Crystal	Case	Functional	Remark	Surface stress along the cell's 2.90 Å edge (positive if tensile) [N/m]	Surface stress perpendicular to the cell's 2.90 Å edge (positive if tensile) [N/m]	Magnitude of the shear surface stress along the cell's 2.90 Å edge [N/m]
free-standing θ-Al2O3(100) slab (C2/m) with 2 cation layers	indexing cell: 11.8 × 2.9 × 5.6 Å, adsorbates: none	r2SCAN+rVV10	not checked against measurements	3.97	2.27	0.00